First-principles data

MgCd2STe2 [P3m1], (11-20) slab, slab thickness = 11.0 Å by PET-MAD-S 1.6+D3(BJ) (machine-learned potential) => γ_surf 0.4 J/m^2
Mo2Re2S5Te2Se [Pm] by r²SCAN+rVV10+SOC (remark: doubtful: it includes the strain energy of another functional's geometry) => ΔEf -0.5 eV per atom
BaSeAsPO8 [Cm] by SevenNet-0 (machine-learned potential) => volume 16 Å³ per atom
La4AgAl [P4/mmm], neutral V_La defect (next to 1 Ag, 4 Al and 9 La), periodic cell with 24 atoms by DFT-r2SCAN => average nearest-neighbor outward relaxation at the defect site -0.006 Å, largest atomic shift in the host crystal 1.662 Å
open-framework Si (Si24), Se_Si defect (site 1 of 3), site fraction 1/36 by DFT (LDA) => highest spin moment of any atom 0.000 Bohr magnetons
HgTe [P3221], Fe substituting for Hg, 1 in 12 by DFT (LDA) => net spin magnetic moment per cell 4.001 Bohr magnetons, highest spin moment of any atom 3.122 Bohr magnetons
BaLaAs [Fmmm] by r²SCAN+SOC => density of states within about 0.4 eV of the Fermi energy 0.871 states/eV per atom
Zr4CuGa [P4/mcc], (101) slab, slab thickness = 6.1 Å by DFT-PBEsol => density of states within about 0.2 eV of the Fermi energy 1.290 states/eV per atom